Calculated properties

According to SG4, orthorhombic BaSi2 (space group Pnma) (-1.6% biaxial strain in the (010) plane) has an energy relative to the unstrained cell of 3.164 meV/atom and a mean in-plane stress, positive in tension of -1.158 GPa.
According to BEEF-vdW, Hf2SnS3Se3 (space group P3m1) (+1.5% biaxial strain in the (0001) plane) has an energy relative to the unstrained cell of 4.551 meV/atom and a mean in-plane stress, positive in tension of 1.843 GPa.
According to PET-OMAD-S (machine-learned potential), rock-salt InSe (space group #225) (+1.5% (001) biaxial strain) has an energy relative to the unstrained cell of 3.064 meV/atom and a mean in-plane stress, positive in tension of 1.274 GPa.
According to GFN1-xTB (tight binding), InGa6P5As2 (space group R3m) (-2.25% uniaxial strain along [11-20]) has an energy relative to the unstrained cell of 3.497 meV/atom and a uniaxial stress, positive in tension of -2.200 GPa.
At the PET-OMat-S (machine-learned potential) level, 8H-SiC (-0.5% (0001) biaxial strain) shows an energy relative to the unstrained cell of 0.949 meV/atom and a mean in-plane stress, positive in tension of -2.932 GPa.
According to r2SCAN+rVV10, Tl2BaSn2Te4 (space group #12) ([010] axis strained by +3%, remaining dimensions unchanged) has an energy relative to the unstrained cell of 5.012 meV/atom and a uniaxial stress, positive in tension of 1.437 GPa.
According to DFT-LDA, ordered InSe0.75S0.25 (space group #160) (+1% (0001) biaxial strain) has an energy relative to the unstrained cell of 1.431 meV/atom and a mean in-plane stress, positive in tension of 0.822 GPa.
At the r2SCAN+D3(BJ)-ATM+SOC level, LaPdCuZn (space group #160) (-3.6% (11-20) biaxial strain) (remark: doubtful) shows an energy relative to the unstrained cell of 21.59 meV/atom.
At the r²SCAN level, kesterite Cu2ZnSnSe4 (+1% (001) biaxial strain) shows an energy relative to the unstrained cell of 1.064 meV/atom and a mean in-plane stress, positive in tension of 0.722 GPa.
At the PET-OMat-S (machine-learned potential) level, gamma′-Ni3Al (space group #221) ([001] axis strained by +2%, remaining dimensions unchanged) shows an energy relative to the unstrained cell of 3.239 meV/atom and a uniaxial stress, positive in tension of 4.574 GPa.
According to MS-PBEl, ordered AlP0.25As0.75 (space group #160) (+2% (0001) biaxial strain) has an energy relative to the unstrained cell of 9.384 meV/atom and a mean in-plane stress, positive in tension of 3.238 GPa.
According to r²SCAN, In4P2AsSb (space group #156) (-3% (0001) biaxial strain) has an energy relative to the unstrained cell of 20.57 meV/atom and a mean in-plane stress, positive in tension of -3.992 GPa.
At the GGA-PBEsol level, NaAg4Cl5 (space group #139) (+1.5% uniaxial deformation along [001]) shows an energy relative to the unstrained cell of 0.627 meV/atom and a uniaxial stress, positive in tension of 0.642 GPa.
According to AM05, Mg2Cd2HgTe5 (space group R3m) (-3.6% biaxial strain in the (0001) plane) has an energy relative to the unstrained cell of 19.80 meV/atom and a mean in-plane stress, positive in tension of -2.655 GPa.
According to PBEsol+D3(BJ)-ATM+SOC, CsAgPo (space group #129) (+2% (001) biaxial strain) has an energy relative to the unstrained cell of 2.572 meV/atom and a mean in-plane stress, positive in tension of 0.594 GPa.
At the GGA-PBEsol level, LiTlCl2 (space group #63) (-1.5% (010) biaxial strain) shows an energy relative to the unstrained cell of 0.932 meV/atom and a mean in-plane stress, positive in tension of -0.408 GPa.
At the vdW-DF-cx level, ordered W0.5Mo0.5S2 (space group #187) (+4.5% (0001) biaxial strain) shows an energy relative to the unstrained cell of 58.68 meV/atom and a mean in-plane stress, positive in tension of 11.20 GPa.
According to GGA-PBEsol, SrMg2P2 (space group #164) ([0001] axis strained by +2.4%, remaining dimensions unchanged) has an energy relative to the unstrained cell of 3.960 meV/atom and a uniaxial stress, positive in tension of 2.345 GPa.
At the MACE-MPA-0+D3(BJ) (machine-learned potential) level, In3AsS3 (space group #8) ([001] axis strained by +4.5%, remaining dimensions unchanged) shows an energy relative to the unstrained cell of 9.399 meV/atom and a uniaxial stress, positive in tension of 2.319 GPa.
At the PET-OMat-S (machine-learned potential) level, Au2AsPO8 (space group #5) ([010] axis strained by +3.6%, remaining dimensions unchanged) (remark: doubtful: it relaxed to a cell whose proportions differ from the given one's by over 8%) shows an energy relative to the unstrained cell of 1.564 meV/atom and a uniaxial stress, positive in tension of 0.839 GPa.
At the PBEsol+D3 level, Ga3AlPAs3 (space group Pmm2) (+1.5% uniaxial strain along [010]) shows an energy relative to the unstrained cell of 1.862 meV/atom and a uniaxial stress, positive in tension of 1.664 GPa.
At the r²SCAN level, Cs2CaCl2I2 (space group #139) (+3% uniaxial deformation along [100]) shows an energy relative to the unstrained cell of 3.409 meV/atom and a uniaxial stress, positive in tension of 0.856 GPa.
According to PET-OMat-S (machine-learned potential), Mo2Ru4AgAl (space group R-3m) (-3.6% uniaxial strain along [0001]) has an energy relative to the unstrained cell of 17.93 meV/atom and a uniaxial stress, positive in tension of -11.33 GPa.
At the PET-OMat-S+D3(BJ) (machine-learned potential) level, In3GaSe2S2 (space group #160) (+1% (0001) biaxial strain) shows an energy relative to the unstrained cell of 1.359 meV/atom and a mean in-plane stress, positive in tension of 0.854 GPa.
According to Stillinger-Weber (force field), Zn3S2Se (space group #119) (under biaxial strain of -1.5% in the (100) plane, other dimensions fixed) has an energy relative to the unstrained cell of 5.887 meV/atom and a mean in-plane stress, positive in tension of -3.177 GPa.
According to HSE, Au (+1.5% uniaxial deformation along [111]) (remark: doubtful) has an energy relative to the unstrained cell of 1.855 meV/atom.
According to r²SCAN, InS (space group #58) (-4.5% (010) biaxial strain) has an energy relative to the unstrained cell of 19.85 meV/atom and a mean in-plane stress, positive in tension of -3.004 GPa.
According to PET-OMAD-S (machine-learned potential), HfO2 (space group Pca21) (+1% biaxial strain in the (100) plane) has an energy relative to the unstrained cell of 2.900 meV/atom and a mean in-plane stress, positive in tension of 4.323 GPa.
At the GFN1-xTB (tight binding) level, BeCu2BrCl3 (space group #8) (-1.6% (010) biaxial strain) shows an energy relative to the unstrained cell of 1.772 meV/atom and a mean in-plane stress, positive in tension of -0.782 GPa.
According to rVV10, 2H β-GaSe (under biaxial strain of +2% in the (10-10) plane, other dimensions fixed) has an energy relative to the unstrained cell of 4.363 meV/atom and a mean in-plane stress, positive in tension of 1.273 GPa.
According to GGA-PBEsol, layered hexagonal MgMoN2 (+0.8% (11-20) biaxial strain) has an energy relative to the unstrained cell of 2.077 meV/atom and a mean in-plane stress, positive in tension of 4.526 GPa.
At the DFT-LDA level, Sn2PbGeSe2Te2 (space group #6) (+1.6% (001) biaxial strain) shows an energy relative to the unstrained cell of 3.418 meV/atom and a mean in-plane stress, positive in tension of 1.226 GPa.